First-principles data

Formula & Space group & Functional & Energy separation between the two highest valence bands [eV] \\
\hline
NaBaSb & P-62m & r²SCAN+rVV10 & 0.18 \\
cesium hexafluoroniobate & #148 & r2SCAN & 0.00 \\
KGaAsH & P3m1 & r2SCAN & 0.00 \\
AgI$_4$Rb & #12 & r²SCAN+rVV10 & 0.00 \\
Ba$_6$F$_3$N$_2$P & #12 & r²SCAN+rVV10 & 0.02 \\
geikielite (magnesium titanate) & #148 & r2SCAN & 0.00 \\
Sr2CuInO3S & P4/nmm & r2SCAN & 0.00 \\
H$_7$Na$_5$O$_{18}$S$_4$ & #2 & r2SCAN & 0.00 \\
CdFrNaSe$_2$ & #119 & r²SCAN+rVV10 & 0.06 \\
C$_6$H$_{11}$N$_2$O$_4$P & #20 & r²SCAN+rVV10 & 0.00 \\
Ag$_3$CN$_3$O$_6$S & #2 & r2SCAN & 0.10 \\
B$_2$CaHfO$_6$ & #148 & r2SCAN & 0.31 \\
Rb2HgSe2 & Ibam & r²SCAN+rVV10 & 0.00 \\
Ba3La3Ti4NbO18 & R3m & r2SCAN & 0.00 \\
CaCuN & #131 & r2SCAN & 0.00 \\
F$_5$GaTl$_2$ & #63 & r2SCAN & 0.00 \\
CaCsH$_4$Rb & #107 & r2SCAN & 0.19 \\
C$_{13}$H$_{14}$N$_6$O$_2$ & #2 & r²SCAN+rVV10 & 0.17 \\
cubic rubidium cadmium fluoride & #221 & r2SCAN & 0.00 \\
C$_{26}$H$_{36}$Cd$_2$N$_2$Se$_6$ & #2 & r²SCAN+rVV10 & 0.11 \\
BiBrPo & #156 & r²SCAN+rVV10 & 0.45 \\
C5H6OS2 & Pna21 & r²SCAN+rVV10 & 0.00 \\
Br$_5$InRb$_2$ & #107 & r²SCAN+rVV10 & 0.00 \\
Br$_8$Pb$_3$Ra & #221 & r²SCAN+rVV10 & 0.00 \\